Computed values

formula & space group & system & method & calculated band gap [eV] \\
\hline
trigonal CdSb4Te7 & P-3m1, no. 164 & keeping the MgSb4Te7 lattice & vdW-DF-cx & 0.16 \\
rhombohedral BaBiO3 & R-3 & -1% uniaxial strain along [0001] & r2SCAN+D4 & 0.56 \\
Cr3Fe2Pt & P3m1 & - & PBEsol & 0.00 \\
rhombohedral ScYAsSb & R3m, no. 160 & - & HSE06 & 0.00 \\
rhombohedral BaGa2GeO6 & R3, no. 146 & ordered, space group R3, 33% unlike pairs & HSE06 & 2.50 \\
orthorhombic Mn2ClI5 & Amm2, no. 38 & - & r2SCAN+rVV10 & 0.00 \\
NbWMoS6 & P3m1 & +3% uniaxial strain along [11-20] & HSE06+D3(BJ) & 0.00 \\
C6H8N10O10 & P-1 & +1% biaxial strain in the (001) plane & DD-PBE0 & 5.09 \\